Computed values

We ran r2SCAN on an O atom (bonded to 1 Ga and 2 Zn; 3.12 Å from the defect) at an O vacancy holding one H (charge -1; as H on metal; the missing O was bonded to 2 Ga and 2 Zn; nearest metals Zn at 2.0 Å, Ga at 2.0 Å, Zn at 2.0 Å, Ga at 2.4 Å and Zn at 3.3 Å) in amorphous InGaZnO4 (remark: not checked against measurements; a learned potential made the glass; metals trap two of the electrons, and in HSE06 such forms are almost never as stable as charge +1; without the cell's charged background, about 0.2 eV higher per unit of positive charge; with the core hole its sign may differ) and found that its initial-state O 1s binding energy relative to the average for oxygen in the defect-free film is 0.38 eV and its initial-state oxygen 1s core-electron binding energy minus that of the same atom without the defect is 0.01 eV.